HSE06 predicts that the S_O-Y_Hf associate in monoclinic HfO2 in P21/c (minimum-energy configuration at every charge state) (remark: not checked against measurements) has a transition level above valence band (+1/-1) of 2.33 eV, a pressure coefficient of the transition level's height above the valence band (+1/-1) of -19 meV/GPa and a pressure coefficient of the transition level's depth below the conduction band (+1/-1) of 19 meV/GPa.
r²SCAN gives an In atom (bonded to 5 O; 2.94 Å from the defect) at an O vacancy holding two H (charge +2; as one H on metal and a hydroxyl; the missing O was bonded to 2 In and 1 Ga; nearest metals Ga at 1.8 Å, In at 2.3 Å, In at 2.4 Å, Zn at 3.4 Å and Zn at 3.7 Å) in amorphous multicomponent oxide with In, Ga and Zn cations in a mole ratio of 5:1:6 (remark: such values missed their lab check, which had only other elements; a learned potential made the glass) a quadrupole coupling C_Q of ¹¹⁵In of 172 MHz and a field-gradient asymmetry η of 0.58.
G0W0@ωB97X-D3(BJ)//ωB97X-D3(BJ) gives gaseous FeI(CO)4 (name: tetracarbonyliodoiron) (remark: not checked against measurements) a binding energy of occupied level 1 (counted from the highest, with levels of like energy grouped) of 8.2 eV, a binding energy of occupied level 2 (counted from the highest, with levels of like energy grouped) of 8.6 eV, a binding energy of occupied level 3 (counted from the highest, with levels of like energy grouped) of 8.8 eV, a binding energy of occupied level 4 (counted from the highest, with levels of like energy grouped) of 9.0 eV, a binding energy of occupied level 5 (counted from the highest, with levels of like energy grouped) of 9.2 eV and a binding energy of occupied level 6 (counted from the highest, with levels of like energy grouped) of 9.2 eV.
r²SCAN gives ZrC in Fm-3m (in shear on (001) along [110], other stresses relaxed) a stiffness of the softest long-wavelength acoustic wave (at 24.5% shear strain) of 10.2 GPa.
rev-vdW-DF2 predicts that the band of the antisymmetric N-H stretch of weakly hydrogen-bonded NH2 bonded to Si (one mode per cell) at the reacting site after the step N-H* + HfCl4 → N-HfCl3* + HCl on amorphous Si3N4 surface carrying 4.3 × 10¹⁴ NH2/cm² and 4.3 × 10¹⁴ NH/cm² (A_cell = 1.2 nm²) (remark: not checked against measurements; one small patch, and a learned potential made the glass; the product may have lower forms) has an infrared intensity (per cell, field normal to the surface) of 0.0 km/mol.
TASK gives an N dangling bond + F, backed by two Si, near the interface of Si3N4 on polar Al0.25Ga0.75N faces (a-Si3N4, 3.3 Å from interface 1 on metal-polar Al0.25Ga0.75N(0001)) (remark: one site in one model; a lower structure may be missing; the passivant doesn't stay bonded at the defect; the defect moves or rebonds away from this site; the same calculation in HSE06 missed its lab check) a transition level above valence band of Al0.25Ga0.75N (-1/-2) of 1.42 eV.
r²SCAN gives an O atom (bonded to 1 In and 3 Zn; 2.50 Å from the defect) at an O vacancy holding one H (charge -1; as H on metal; the missing O was bonded to 3 In; nearest metals In at 1.7 Å, In at 1.7 Å, In at 2.2 Å, Zn at 3.1 Å and Zn at 3.3 Å) in a-InGaZnO4 (low density, 4.75 g/cc) (remark: not checked against measurements; a learned potential made the glass; it may ionize in a larger cell; metals trap two of the electrons, and in HSE06 such forms are almost never as stable as charge +1; without the cell's charged background, about 0.2 eV higher per unit of positive charge; with the core hole its sign may differ) an initial-state O 1s binding-energy shift (relative to its element's mean in the defect-free film) of 0.08 eV and an initial-state O 1s binding-energy shift (relative to the same atom without the defect) of -0.32 eV.
DD-r2SCAN gives the Te_Si-Zn_Si associate in diamond cubic Si (minimum-energy configuration at every charge state) a relaxation volume (charge +1, Fermi level at the valence band top) of 14.6 Å³, a relaxation volume (charge +1, Fermi level at the conduction band bottom) of 11.9 Å³, a slope of the formation energy with tensile biaxial strain in the (001) plane (charge +1, Fermi level at the valence band top, minimum over orientations) of -142 meV/%, a slope of the formation energy with tensile biaxial strain in the (001) plane (charge +1, Fermi level at the valence band top, maximum over orientations) of -100 meV/%, a slope of the formation energy with tensile strain under uniaxial stress along [110] (charge +1, Fermi level at the valence band top, minimum over orientations) of -88 meV/% and a slope of the formation energy with tensile strain under uniaxial stress along [110] (charge +1, Fermi level at the valence band top, maximum over orientations) of -25 meV/%.
r²SCAN gives P diffusion along the coincidence interface of Rh(111) with β-Si3N4(0001) (matched at 25:3 surface cells, rotated by 30°, Si3N4 strained by 2% and 2%) (remark: this method missed its lab check; an idealized interface) a segregation energy from its most stable site in bulk Rh (negative if bound) of -1.88 eV.
rev-vdW-DF2 gives the surface reaction RuO* → Ru* + O* on the Al/Ru-terminated RuAl(110) surface (remark: this method puts whole depositions too far uphill) a reaction energy (each species adsorbed separately) of -0.54 eV.
r²SCAN predicts that migration of bismuth in the plane of the coincidence interface between Cu(111) and the N-terminated (111) face of TiN (lattices matched 4:3 by surface cells, in-plane rotation 30°, TiN lattice strained to fit by -2.4% and -2.4%) (remark: this method missed its lab check; an idealized interface) has a migration barrier of the pair of substitutional Bi and a vacancy on Cu sites (along [-101]) of 1.27 eV and a migration barrier of the pair of substitutional Bi and a vacancy on Cu sites (along [1-21]) of 1.27 eV.
r2SCAN on r2SCAN+rVV10 geometries predicts that a C atom (in C2H5Al; bonded to 3 H and C) of the adsorbed product of the step O-H* + O-AlEt2* → (O)2AlEt* + C2H6 (earlier: AlEt3 monomer binds at O-H and loses Et as C2H6) on hydroxylated α-Al2O3(0001), with 15.3 bridging OH per nm² (coverage 0.73 per nm²) (remark: the product may have lower forms) has a Bader charge of C (ground state) of 0.01 e.
HSE06 gives substitutional copper (Cu_In) near the interface in an amorphous HfO2-on-In3GaZn2O8 stack, both layers amorphous (0.6 Å from interface 2 in a-In3GaZn2O8, coordinated by 6 O) (remark: one site in one model) a net spin moment (charge state -1) of 1 μB, a length of the Cu atom's shortest bond, to O (charge state -1) of 1.970 Å, an intrinsic atomic orbital (IAO) charge of the Cu atom (charge state -1) of 1.33 e and a largest Hirshfeld spin of one atom, on Cu (charge state -1) of 0.75 μB.
HSE06 gives an O vacancy with one H 3.4 Å away (charge 0; as H on metal; the missing O was bonded to 1 In, 2 Ga and 1 Zn; the metals nearest to the vacant site are In at 1.8 Å, Zn at 2.0 Å, Ga at 2.5 Å, Ga at 3.2 Å and Ga at 3.3 Å) in amorphous multicomponent oxide with In, Ga and Zn cations in a mole ratio of 1:2:1 (remark: not checked against measurements; a learned potential made the glass) an energy relative to the mean of the two neighbouring charge states (positive if this form is never stable) of 1.59 eV.
rev-vdW-DF2 predicts that the elementary step SiCl4* → SiCl3* + Cl* on the Si termination of NbSi2(10-12) at 6.5 nm⁻² Br precoverage (lateral cell area: 1.53 nm²) (remark: the surface itself rearranges; the layer rearranges into a higher form than its reference, and a lower one may exist; DFT didn't follow the whole path) has a Cl-Si distance in the transition state (breaking bond) of 2.15 Å, a magnitude of the transition state's imaginary frequency (rigid slab) of 90 cm-1, a net Bader charge on the adsorbate in the transition state of -0.34 e and a zero-point correction to the forward barrier of -0.02 eV.
a mean-field microkinetic model on r2SCAN+rVV10//rev-vdW-DF2 (worse than guessing on published processes) predicts that Ru-on-Ru(10-15) thermal ALD with (η⁴-TMM)Ru(CO)3 dosed first, O3 second and H2 third (doses: 10 Pa for 2 s then 100 Pa for 10 s then 100 Pa for 10 s, with 5 s purges, tmm: trimethylenemethane) (remark: this model missed its lab check; every site acts as a step edge in the model; the precursor already loosens a ligand as it lands; the model has no sink for the precursor's carbon, so any that stays limits growth; no growth of Ru; that may be false, as this functional puts deposition too far uphill) has a net Ru growth per cycle (100 °C) of 0.019 atoms/nm².